Within rigid-ion Morse (force field), ordered Sn0.75Si0.125Ge0.125O2 [No. 47] is found to have a volume per atom of 11.2 Å3/atom.

A neutral Al vacancy in ScAlN2 [R-3m] (28-atom cell) was studied in PBE (remark: doubtful), where its net spin magnetic moment per cell equals 0.186 μ_B and its highest spin moment of any atom equals 0.022 μ_B.

Within HSE06@PBE, the (110) surface of Ge2N2O [Imm2] (11.8 Å film) is found to have a theoretical band gap Eg of 2.91 eV.

A (0001)-oriented slab of aluminium (~7 Å thick, outermost Al replaced by In) was studied in BLYP (remark: doubtful), where its electron work function equals 3.54 eV.